Simulation summary

gaseous MnMe(CO)3⁺, sextet, cation of: tricarbonyl(methyl)manganese by B2GP-PLYP-D3(BJ)//ωB97X-D3(BJ) (remark: a ground state's spin is unsure) → change in electronic energy from sextet to quartet 0.40 eV
gaseous FeOF, name: fluorooxoiron by PBE0-D3(BJ)//ωB97X-D3(BJ) (remark: the quartet is spin-contaminated, so the true gap may differ much; a ground state's spin is unsure) → change in electronic energy from sextet to quartet 0.18 eV
gaseous Mo(PMe3)2⁺, sextet, cation of: bis(trimethylphosphine)molybdenum by B2GP-PLYP-D3(BJ)//ωB97X-D3(BJ) → change in electronic energy from sextet to quartet 0.66 eV
gaseous CrO⁻, sextet, anion of: chromium monoxide by PBE0-D3(BJ)//ωB97X-D3(BJ) (remark: a ground state's spin is unsure) → change in electronic energy from sextet to quartet 0.22 eV
gaseous MoHF⁻, sextet, anion of: fluorohydridomolybdenum by B2GP-PLYP-D3(BJ)//ωB97X-D3(BJ) → change in electronic energy from sextet to quartet 0.60 eV
gaseous Fe(OH)(Me-amd)⁺, sextet, cation of: (N,N'-dimethylacetamidinato)(hydroxo)iron by PBE0-D3(BJ)//ωB97X-D3(BJ) (remark: the quartet is spin-contaminated, so the true gap may differ much) → change in electronic energy from sextet to quartet 0.45 eV
gaseous MoCl(OEt)⁻, sextet, anion of: chloro(ethoxo)molybdenum by B2GP-PLYP-D3(BJ)//ωB97X-D3(BJ) → change in electronic energy from sextet to quartet 0.38 eV
gaseous Mo(C2H4)(CO)⁺, sextet, cation of: carbonyl(ethylene)molybdenum by PBE0-D3(BJ)//ωB97X-D3(BJ) (remark: a ground state's spin is unsure) → change in electronic energy from sextet to quartet -0.06 eV
gaseous ReI3⁻, sextet, anion of: rhenium triiodide by r²SCAN-D4//ωB97X-D3(BJ) → change in electronic energy from sextet to quartet 0.54 eV
gaseous MoCl(NCMe)2, name: bis(acetonitrile)chloromolybdenum by r²SCAN-D4//ωB97X-D3(BJ) → change in electronic energy from sextet to quartet 0.10 eV
gaseous Mo(PMe3)⁻, sextet, anion of: (trimethylphosphine)molybdenum by PBE0-D3(BJ)//ωB97X-D3(BJ) (remark: the quartet is spin-contaminated, so the true gap may differ much) → change in electronic energy from sextet to quartet 0.31 eV
gaseous NbCl⁻, sextet, anion of: niobium monochloride by B2GP-PLYP-D3(BJ)//ωB97X-D3(BJ) (remark: a ground state's spin is unsure) → change in electronic energy from sextet to quartet 0.03 eV
gaseous Mo(CO)(PH3)⁺, sextet, cation of: carbonyl(phosphine)molybdenum by PBE0-D3(BJ)//ωB97X-D3(BJ) → change in electronic energy from sextet to quartet 0.29 eV
gaseous CoF3⁺, sextet, cation of: cobalt trifluoride by PBE0-D3(BJ)//ωB97X-D3(BJ) (remark: a ground state's spin is unsure) → change in electronic energy from sextet to quartet 0.14 eV
gaseous FeCp, name: (cyclopentadienyl)iron by ωB97M-V//ωB97X-D3(BJ) (remark: a ground state's spin is unsure) → change in electronic energy from sextet to quartet 0.06 eV
gaseous Re(NH2)⁻, sextet, anion of: amidorhenium by B2GP-PLYP-D3(BJ)//ωB97X-D3(BJ) (remark: a structure keeps a stray imaginary mode) → change in electronic energy from sextet to quartet 0.55 eV